According to r²SCAN, ilmenite SnCdO3 (remark: doubtful: it includes the strain energy of another functional's geometry) has a total energy with respect to the C2/m structure of -115.0 meV/atom.

At the SevenNet-l3i5 (machine-learned potential) level, TiO [Pm-3m, cubic] shows a total energy with respect to the C2/m structure of 52.50 meV/atom.